According to r2SCAN+U, monoclinic FeSnF₄ (space group P2₁/c) has a total magnetic moment per atom of 0.0 Bohr magnetons per atom.
At the DFT-r2SCAN level, orthorhombic Sr₃Au₃Zn₈ (space group Immm) shows a real part of the dielectric function at 633 nm of -12 and an Im(ε) at 633 nm of 15.